DFT results

AgBi2Te4 [No. 166] by r²SCAN => net moment 0.0 μB/atom